crystal & symmetry & theory & density of states within about 0.2 eV of the Fermi level [states/eV per atom] \\
\hline
trigonal Hf$_{2}$SeTe$_{3}$ & P3m1, #156 & r2SCAN+rVV10 & 0.173 \\